Simulation summary

| crystal | space group | functional | DOS effective mass m$_d$* of the conduction band [m0] | effective density of states at the conduction band edge at 300 K [per cm³] | energy separation to the next conduction band [eV] | effective mass of holes [m0] | hole density-of-states effective mass [m0] | valence band effective density of states N$_v$ at 300 K [per cm³] | experiment |
|---|---|---|---|---|---|---|---|---|---|
| LaSeCl | Pnma, orthorhombic | r²SCAN+rVV10 | 0.65 | 1.3e+19 | 0.68 | 0.94 | 1.1 | 3e+19 | - |
| barium copper arsenide (BaCuAs) | I4$_1$md, tetragonal | r²SCAN+rVV10 | 0.12 | 1e+18 | 1.24 | 0.43 | 2.3 | 8.8e+19 | - |
| cesium neodymium copper sulfide (CsNd$_2$CuS$_4$) | Cmcm, orthorhombic | r²SCAN+rVV10 | 0.79 | 1.8e+19 | 0.01 | 2.6 | 4.7 | 2.5e+20 | - |
| Ag2S | P4/nmm | DFT-r2SCAN | 0.27 | 3.4e+18 | 0.89 | 0.50 | 0.87 | 2e+19 | Ag2S (β): hole mass 0.23 m_e |